When a Cl atom (bonded to Mo, and to Ir of the surface; Cl-Mo 2.42 Å, Cl-surface Ir 2.44 Å) of intact adsorbed MoO2Cl2 on pristine Ir(111) (surface coverage 0.98 nm⁻²) is calculated with PBEsol ΔSCF on r2SCAN+rVV10 geometries (remark: not checked against measurements; partly dissociated, with a bond stretched by over 18%; at best metastable, as a reacted form is lower), the Cl 2p3/2 binding energy shift relative to Cl bonded to Mo in gas-phase MoO2Cl2 (work function of the adsorbate-free surface added) is -2.35 eV.

We ran r2SCAN ΔSCF on r2SCAN+rVV10 geometries on a Cl atom (in Cl4Ta; bonded to Ta, and to Ru of the surface; one of 3 alike) of the adsorbed product of the step TaCl5 → TaCl4* + Cl* on bare Ru(0001) (coverage 0.99 per nm²) (remark: not checked against measurements; the product may have lower forms) and found that its Cl 2p3/2 core-electron binding energy (CEBE) shift, with the work function of the surface without adsorbate added, vs. the mean CEBE of the inequivalent Cl atoms attached to Ta in an isolated TaCl5 molecule is -2.09 eV, its initial-state part of the Cl 2p3/2 shift (relative to Cl bonded to Ta in gaseous TaCl5, the mean over its unlike such atoms, after adding the adsorbate-free surface's work function) is 0.30 eV and its final-state (screening) part of the Cl 2p3/2 shift (relative to Cl bonded to Ta in gaseous TaCl5, the mean over its unlike such atoms, after adding the adsorbate-free surface's work function) is -2.39 eV.

When a Cl atom (bonded to Hf, and to Hf of the surface; one of 2 alike) of intact adsorbed HfCl4 on bare monoclinic HfO2(-111) (coverage 0.76 per nm²) is calculated with HSE06 ΔSCF on r2SCAN+rVV10 geometries (remark: not checked against measurements; partly dissociated, with a bond stretched by over 18%), the E_B(Cl 2p3/2) − E_B(Cl 2p3/2, Cl bonded to Hf in HfCl4 gas) is -2.34 eV.

We ran RPBE ΔSCF on r2SCAN+rVV10 geometries on a Cl atom (bonded to Si of the surface) of reacted SiCl4 (split into Cl3Si (on Ni and Si) and Cl (on Si)) on bare NiSi(010), in the setting Pnma, whose b is the shortest axis (coverage 0.89 per nm²) (remark: not checked against measurements; the thin slab distorts; the surface is metastable, as it has a lower form; other products may be lower) and found that its Cl 2p3/2 binding energy shift relative to Cl bonded to Si in gas-phase SiCl4 (work function of the adsorbate-free surface added) is -3.47 eV.

We ran PBEsol ΔSCF on r2SCAN+rVV10 geometries on a Cl atom (in Cl3W; bonded to W, and to 2 Mo of the surface; Cl-W 2.68 Å, Cl-surface Mo 2.60 to 2.68 Å) of the adsorbed product of the step WCl4* → WCl3* + Cl* (earlier: WCl5 dissociates at its bond to Cl) on bare Mo(110) (coverage 0.89 per nm²) (remark: not checked against measurements; the product may have lower forms) and found that its Cl 2p3/2 binding energy shift relative to Cl bonded to H in gas-phase HCl (work function of the adsorbate-free surface added) is -3.71 eV.

When a Cl atom (bonded to Ti of the surface) of reacted ClF3 (split into Cl (on Ti), 2 × F (on Ti) and HF (with H from the slab, with no bond to the surface)) on fully oxygen-covered TiN(111), with the O adatoms extending the N sublattice and a third of them carrying H (surface coverage 1.08 nm⁻²) is calculated with PBEsol ΔSCF on r2SCAN+rVV10 geometries (remark: not checked against measurements; an idealized termination; other products may be lower), the Cl 2p3/2 binding energy shift relative to Cl bonded to 3 F in gas-phase ClF3, with the work function of the adsorbate-free surface added is -11.19 eV.

When a Cl atom (bonded to Al and 2 Ru of the surface; one of 2 alike) of reacted WCl5 (split into Cl3W (on Al and Ru) and 2 × Cl (on Al and Ru)) on clean RuAl(110) slab (surface coverage 1.00 nm⁻²) is calculated with PBEsol ΔSCF on r2SCAN+rVV10 geometries (remark: not checked against measurements; other products may be lower), the Cl 2p3/2 binding energy shift relative to Cl bonded to H in gas-phase HCl (work function of the adsorbate-free surface added) is -3.60 eV.

We ran HSE06 ΔSCF on r2SCAN+rVV10 geometries on a Cl atom (in BCl3HHfO2; bonded to Hf; one of 3 alike) of the adsorbed product of the step B-O-H* + HfCl4 → B-O-HfCl3* + HCl (earlier: BCl3 binds at O-H and loses Cl as HCl, then H2O replaces the grafted group's Cl with OH, releasing HCl (twice)) on α-cristobalite SiO2(101) with 4.9 single silanols per nm² (coverage 0.61 per nm²) (remark: not checked against measurements; the product may have lower forms) and found that its E_B(Cl 2p3/2) − E_B(Cl 2p3/2, Cl bonded to Hf in HfCl4 gas) is -1.69 eV.

We ran r2SCAN ΔSCF on r2SCAN+rVV10 geometries on a Cl atom (bonded to Si; one of 2 alike) of intact adsorbed SiCl4 on β-Si3N4(0001) with 6.0 NH2 and 6.0 NH per nm² (coverage 0.67 per nm²) (remark: not checked against measurements) and found that its E_B(Cl 2p3/2) − E_B(Cl 2p3/2, Cl bonded to Si in SiCl4 gas) is -3.11 eV, its initial-state part of BE(Cl 2p3/2) − BE(2p3/2 of Si-bonded Cl in SiCl4 gas) is -2.02 eV and its Cl 2p3/2 BE shift due to final-state effects, referenced to Cl bound to Si in SiCl4 vapor is -1.09 eV.

We ran HSE06 ΔSCF on r2SCAN+rVV10 geometries on a Cl atom (in ClH2Si; bonded to Si; accepting 3 H bonds from N) of the adsorbed product of the step N-H* + SiH2Cl2 → N-SiH2Cl* + HCl on AlN(10-10), with one NH2 on each top Al and one H on each top N (coverage 1.08 per nm²) (remark: not checked against measurements; the product may have lower forms) and found that its E_B(Cl 2p3/2) − E_B(Cl 2p3/2, Cl bonded to Si in SiH2Cl2 gas) is -4.79 eV.

We ran RPBE ΔSCF on r2SCAN+rVV10 geometries on a Cl atom (in Cl3Mo; bonded to Mo, and to Al of the surface; one of 3 alike) of the adsorbed product of the step MoCl4* → MoCl3* + Cl* (earlier: MoCl5 dissociates at its bond to Cl) on pristine Al(111) (surface coverage 0.91 nm⁻²) (remark: not checked against measurements; the product may have lower forms) and found that its Cl 2p3/2 binding energy shift relative to Cl bonded to H in gas-phase HCl (work function of the adsorbate-free surface added) is -4.67 eV.

We ran HSE06 ΔSCF on r2SCAN+rVV10 geometries on a Cl atom (in Cl3Hf; bonded to Hf; Cl-Hf 2.30 Å) of reacted HfCl4 (split into Cl3Hf (on Al and O) and Cl (on Al)) on clean amorphous Al2O3 (surface coverage 0.90 nm⁻²) (remark: not checked against measurements; one small patch, and a learned potential made the glass; other products may be lower) and found that its E_B(Cl 2p3/2) − E_B(Cl 2p3/2, Cl bonded to Hf in HfCl4 gas) is -0.67 eV.

We ran r2SCAN ΔSCF on r2SCAN+rVV10 geometries on a Cl atom (bonded to Hf, and to Ta of the surface; one of 4 alike) of intact adsorbed HfCl4 on clean cubic TaN(100) in a distorted geometry (surface coverage 0.65 nm⁻²) (remark: not checked against measurements; the thin slab distorts; the surface is metastable, as it has a lower form; the slab is probably too thin, so it may be 0.4 eV off) and found that its Cl 2p3/2 binding energy shift relative to Cl bonded to Hf in gas-phase HfCl4 (work function of the adsorbate-free surface added) is -2.94 eV, its ΔBE_initial(Cl 2p3/2) vs. Cl bonded to Hf in HfCl4(g), with Φ of the adsorbate-free surface added is -0.67 eV and its Cl 2p3/2 final-state shift (screening part only) vs. Hf-bonded Cl in HfCl4(g), after adding the adsorbate-free surface work function is -2.27 eV.

We ran r2SCAN ΔSCF on r2SCAN+rVV10 geometries on a Cl atom (in CH3AlCl; bonded to Al) of reacted AlMe2Cl (split into CH3AlClF (with F from the slab, on F) and CH3 (on Si)) on Si(100)-(2×1), with one F on each dimer atom (coverage 0.85 per nm²) (remark: not checked against measurements; other products may be lower) and found that its core-level Cl 2p3/2 binding-energy shift (relative to Cl bonded to Al in gaseous AlMe2Cl) is -0.41 eV, its initial-state part of the Cl 2p3/2 shift (relative to Cl bonded to Al in gaseous AlMe2Cl) is 1.32 eV and its final-state (screening) part of the Cl 2p3/2 shift (relative to Cl bonded to Al in gaseous AlMe2Cl) is -1.73 eV.

We ran PBEsol ΔSCF on r2SCAN+rVV10 geometries on a Cl atom (in Cl2Mo; bonded to Mo, and to W of the surface; one of 2 alike) of reacted MoOCl4 (split into Cl2Mo (on W), O (on W) and 2 × Cl (on W)) on pristine W(110) (surface coverage 0.88 nm⁻²) (remark: not checked against measurements; other products may be lower) and found that its Cl 2p3/2 binding energy shift relative to Cl bonded to Mo in gas-phase MoOCl4 (work function of the adsorbate-free surface added) is -1.87 eV.

When a Cl atom (bonded to Al; accepting an H bond from O; one of 3 alike) of intact adsorbed AlCl3 on 4H-SiC(0001), with one OH on each top Si atom (coverage 1.02 per nm²) is calculated with PBEsol ΔSCF on r2SCAN+rVV10 geometries (remark: not checked against measurements; an idealized termination), the E_B(Cl 2p3/2) − E_B(Cl 2p3/2, Cl bonded to Al in AlCl3 gas) is -3.55 eV.

When a Cl atom (in ClSi; bonded to Si) of reacted SiH3Cl (split into ClSi (on Rh) and 3 × H (on Rh)) on pristine Rh(111) (surface coverage 1.01 nm⁻²) is calculated with PBEsol ΔSCF on r2SCAN+rVV10 geometries (remark: not checked against measurements; other products may be lower), the Cl 2p3/2 binding energy shift relative to Cl bonded to Si in gas-phase SiH3Cl (work function of the adsorbate-free surface added) is -1.87 eV.

We ran PBEsol ΔSCF on r2SCAN+rVV10 geometries on a Cl atom (in ClMoO2; bonded to Mo) of the adsorbed product of the step MoO2Cl2 → MoO2Cl* + Cl* on pristine (-111) facet of m-ZrO2 (surface coverage 0.75 nm⁻²) (remark: not checked against measurements; the product may have lower forms) and found that its E_B(Cl 2p3/2) − E_B(Cl 2p3/2, Cl bonded to Mo in MoO2Cl2 gas) is -1.90 eV.

When a Cl atom (bonded to Si; Cl-Si 2.19 Å) of intact adsorbed Si2Cl6 on clean amorphous InGaZnO4 (surface coverage 0.86 nm⁻²) is calculated with r2SCAN ΔSCF on r2SCAN+rVV10 geometries (remark: not checked against measurements; one small patch, and a learned potential made the glass; at best metastable, as a reacted form is lower), the E_B(Cl 2p3/2) − E_B(Cl 2p3/2, Cl bonded to Si in Si2Cl6 gas) is -1.96 eV, the initial-state part of BE(Cl 2p3/2) − BE(2p3/2 of Si-bonded Cl in Si2Cl6 gas) is -0.80 eV and the Cl 2p3/2 BE shift due to final-state effects, referenced to Cl bound to Si in Si2Cl6 vapor is -1.16 eV.

When a Cl atom (in Cl3Ge; bonded to Ge, and to Al of the surface; one of 2 alike) of reacted GeCl4 (split into Cl3Ge (on Al and Ni) and Cl (on Al and Ni)) on clean NiAl(110) slab (surface coverage 1.08 nm⁻²) is calculated with PBEsol ΔSCF on r2SCAN+rVV10 geometries (remark: not checked against measurements; other products may be lower), the Cl 2p3/2 binding energy shift relative to Cl bonded to Ge in gas-phase GeCl4 (work function of the adsorbate-free surface added) is -2.97 eV.

When a Cl atom (in Cl3Hf; bonded to Hf, and to Sn of the surface; one of 2 alike) of the adsorbed product of the step HfCl4 → HfCl3* + Cl* on clean rutile SnO2(110) (surface coverage 0.78 nm⁻²) is calculated with PBEsol ΔSCF on r2SCAN+rVV10 geometries (remark: not checked against measurements; the product may have lower forms), the E_B(Cl 2p3/2) − E_B(Cl 2p3/2, Cl bonded to Hf in HfCl4 gas) is -0.84 eV.

When a Cl atom (in AlCl2; bonded to Al) of the adsorbed product of the step O-H* + AlCl3 → O-AlCl2* + HCl on hydroxylated wurtzite ZnO(0001) (5.6 bridging OH/nm²) (surface coverage 0.92 nm⁻²) is calculated with PBEsol ΔSCF on r2SCAN+rVV10 geometries (remark: not checked against measurements; the slab has an unscreened polarization field; the product may have lower forms), the E_B(Cl 2p3/2) − E_B(Cl 2p3/2, Cl bonded to Al in AlCl3 gas) is -3.99 eV.